At the r2SCAN level, zinc blende BeS (-1% (111) biaxial strain) (remark: without LO-TO splitting) shows a highest-frequency Γ mode without LO–TO splitting of 573 cm-1.

According to r2SCAN, ordered Sn0.375Si0.625 (R3m) (at 2 GPa) (remark: without LO-TO splitting) has a highest-frequency Γ mode without LO–TO splitting of 478 cm-1.

According to PET-OMat-S (machine-learned potential), MnGa (P213) (remark: without LO-TO splitting) has a highest-frequency Γ mode without LO–TO splitting of 263 cm-1.

At the PET-MAD-S 1.6 (machine-learned potential) level, Al2Au2Se3Te (C2) (remark: without LO-TO splitting) shows a highest-frequency Γ mode without LO–TO splitting of 363 cm-1.